DFT results

Crystal	Case	Theory	Remark	Isotropic ²⁷Al hyperfine coupling a [MHz]	Axial ²⁷Al hyperfine coupling b (A∥ = a + 2b) [MHz]
aluminum nitride AlN	Zr replacing Al neighboring a N vacancy defect, charge 0, spin 1, about Cs symmetry, nucleus: Al with 3 N at 1.90 to 1.92 Å, 2.93 Å from the atom with the most spin, mean of 2 alike	PBEsol on HSE06 geometries	the isotropic part lacks core polarization	84.0	7.11